First-principles data

Compound  Case  Functional  Remark  Harmonic wavenumber [cm-1]
α-cristobalite SiO2(101) with 4.9 single silanols per nm²  band of the rock of CH3 bonded to Si (the 3rd highest in wavenumber of 3 such; one mode per cell) at the reacting site before the step O-SiMe3* + [AlMe2(OiPr)]2 → O-Al2Me3(OiPr)2* + SiMe4 (earlier: SiMe3(NMe2) binds at O-H and loses NMe2 as HNMe2), 1.6 nm² cell  rev-vdW-DF2  such values missed their lab check in r2SCAN+rVV10; less sure, as it couples to atoms that were held  659